| Formula | System | Method | Remark | ⁷¹Ga QCC (C_Q) [MHz] |
|---|---|---|---|---|
| amorphous InGaZnO4 | Ga atom (bonded to 4 O; 3.37 Å from the defect) at an O vacancy (charge 0; the missing O was bonded to 2 In and 1 Zn; nearest metals In at 1.7 Å, In at 2.0 Å, Zn at 2.6 Å, Ga at 3.4 Å and Ga at 3.7 Å) | HSE06 on r²SCAN geometries | such values missed their lab check; a learned potential made the glass | -14.3 |